Calculated properties

1. HgMg4Te5 [R-3m, No. 166]: revTPSS formation energy per atom -0.7 eV per atom
2. CuYSTe [P21/c, No. 14]: hybrid DFT (HSE06) formation energy per atom -1.4 eV per atom
3. LuAsO3 [R3m, No. 160]: MACE-MPA-0 (machine-learned potential) formation energy per atom -2.6 eV per atom
4. NbHfPb2O6 [P4/mmm, No. 123]: DFT (LDA) (remark: doubtful: it includes the strain energy of another functional's geometry) formation energy per atom -2.6 eV per atom
5. PbCu7 [I4/mmm, No. 139]: RPA@PBEsol (remark: doubtful: it includes the strain energy of another functional's geometry) formation energy per atom 0.1 eV per atom
6. Sr2Ca2PBiO [I4mm, No. 107]: DFT (PBEsol) formation energy per atom -1.7 eV per atom
7. Mg2La3YO8 [Amm2]: MACE-MPA-0 (machine-learned potential) formation energy per atom -3.3 eV per atom
8. Sn2Au3Ni6Pd [P-3m1, No. 164]: SOGGA (remark: doubtful: it includes the strain energy of another functional's geometry) formation energy per atom -0.1 eV per atom